First-principles data

HgBa in Pm-3m, (110) slab, 11.6 Å slab by r²SCAN -> density of states within about 0.2 eV of the Fermi energy 0.843 states/eV per atom
PdMgO2 in R-3m, (10-10) slab, 5.3 Å slab by LDA -> density of states within about 0.2 eV of the Fermi energy 0.901 states/eV per atom
tantalum disilicide, (0001)-oriented slab, ~9 Å thick by optB86b-vdW -> density of states within about 0.2 eV of the Fermi energy 0.736 states/eV per atom
Ni3Ga4 in C2/m, (001) surface, 9.1 Å film by GGA-PBE -> density of states within about 0.2 eV of the Fermi energy 0.531 states/eV per atom
Si2CGe in R3m, (11-20) slab, 8.3 Å slab by LDA -> density of states within about 0.2 eV of the Fermi energy 0.295 states/eV per atom
Ru2PtNi in C2/m by GGA-PBE -> density of states within about 0.2 eV of the Fermi energy 1.517 states/eV per atom, mean Fermi velocity ⟨vF⟩ 2.917 10⁵ m/s
SrCu2O3 in Pmmn, (100) surface, 8.0 Å film by GGA-PBEsol -> density of states within about 0.2 eV of the Fermi energy 0.737 states/eV per atom
ZrTiN in Cmmm, (010) surface, 7.7 Å film by GGA-PBE -> density of states within about 0.2 eV of the Fermi energy 1.000 states/eV per atom
vacancy-ordered double perovskite Cs2WCl6 in Fm-3m, (110) surface, 3.6 Å film by GGA-PBEsol -> density of states within about 0.2 eV of the Fermi energy 1.737 states/eV per atom
Pb4Pt in Ccce by GGA-PBE (remark: doubtful) -> density of states within about 0.2 eV of the Fermi energy 0.474 states/eV per atom
IrMn3 in P63/mmc, (0001) slab, 4.0 Å slab by LDA (remark: doubtful) -> density of states within about 0.2 eV of the Fermi energy 1.111 states/eV per atom
Nb2TaZrN4 in P3m1, (11-20) slab, 4.5 Å slab by GGA-PBEsol -> density of states within about 0.2 eV of the Fermi energy 0.763 states/eV per atom